HISS run on Pd2Sb2Sr, film with its surfaces parallel to the (100) planes, with a thickness of about 14 Å finished: electronic density of states near the Fermi level (within about 0.2 eV) = 0.349 states/eV per atom
GGA-PBEsol run on Sc5As4Se (space group I4/m) finished: electronic density of states near the Fermi level (within about 0.2 eV) = 0.218 states/eV per atom, Hill-averaged shear modulus G_H = 60.58 GPa, isotropic Young's modulus in the Voigt–Reuss–Hill (VRH) scheme = 149.3 GPa, C11 = 199.4 GPa, C12 = 47.92 GPa, C13 = 30.88 GPa